{"formula": "Sn2AlGaFe4", "sg": "Pmmm", "xc": "MACE-MPA-0 (machine-learned potential)", "remark": "doubtful: it relaxed to a cell whose proportions differ from the given one's by over 8%", "shear modulus (Hill average) [GPa]": 41.38, "Young's modulus (Hill average) [GPa]": 110.7, "Poisson's ratio (Hill average)": 0.338, "longitudinal speed of sound in a polycrystal [km/s]": 4.552, "transverse speed of sound in a polycrystal [km/s]": 2.252, "elastic Debye temperature [K]": 310.9}
{"formula": "SrSbH", "sg": "R3m", "xc": "PBEsol+D3", "shear modulus (Hill average) [GPa]": 17.87, "Young's modulus (Hill average) [GPa]": 45.40, "elastic constant C11 [GPa]": 58.88, "elastic constant C12 [GPa]": 20.07, "elastic constant C13 [GPa]": 23.19, "elastic constant C33 [GPa]": 46.84}
{"formula": "Na4Ag2Br3Cl3", "sg": "Amm2", "xc": "PET-OMat-S+D3(BJ) (machine-learned potential)", "shear modulus (Hill average) [GPa]": 13.65, "Young's modulus (Hill average) [GPa]": 35.77, "highest zone-centre vibration of the computed cell [cm⁻¹]": 198.8, "energy of mixing from Na2AgCl3 and Na2AgBr3 in the I4/mmm structure [meV/atom]": 6.491, "Poisson's ratio (Hill average)": 0.310, "longitudinal speed of sound in a polycrystal [km/s]": 3.561}
{"formula": "Ag8Re", "sg": "I4/mmm", "xc": "MACE-MPA-0 (machine-learned potential)", "shear modulus (Hill average) [GPa]": 33.90, "Young's modulus (Hill average) [GPa]": 91.12, "elastic constant C11 [GPa]": 148.0, "elastic constant C12 [GPa]": 55.07, "elastic constant C13 [GPa]": 87.55, "elastic constant C33 [GPa]": 119.9}
{"formula": "CdInSbSe", "sg": "R3m", "xc": "DFT (PBEsol)", "shear modulus (Hill average) [GPa]": 17.93, "Young's modulus (Hill average) [GPa]": 47.52, "elastic constant C11 [GPa]": 74.01, "elastic constant C12 [GPa]": 33.05, "elastic constant C13 [GPa]": 28.85, "elastic constant C33 [GPa]": 78.49}
{"formula": "Zn3MgSeSTe2", "sg": "Pm", "xc": "MACE-MPA-0 (machine-learned potential)", "shear modulus (Hill average) [GPa]": 19.98, "Young's modulus (Hill average) [GPa]": 52.43, "Poisson's ratio (Hill average)": 0.312, "longitudinal speed of sound in a polycrystal [km/s]": 4.009, "transverse speed of sound in a polycrystal [km/s]": 2.095, "elastic Debye temperature [K]": 233.3}
{"formula": "C2BrNO", "sg": "P-1", "xc": "SevenNet-l3i5+D3(BJ) (machine-learned potential)", "shear modulus (Hill average) [GPa]": 3.26, "Young's modulus (Hill average) [GPa]": 8.56, "Poisson's ratio (Hill average)": 0.313}
{"formula": "SnMg2SiO6", "sg": "R3", "xc": "vdW-DF2", "shear modulus (Hill average) [GPa]": 83.61, "Young's modulus (Hill average) [GPa]": 210.9, "highest zone-centre vibration of the computed cell [cm⁻¹]": 654.7, "energy of mixing from MgSiO3 and MgSnO3 in the R-3 structure [meV/atom]": 38.54, "Poisson's ratio (Hill average)": 0.261, "longitudinal speed of sound in a polycrystal [km/s]": 7.538}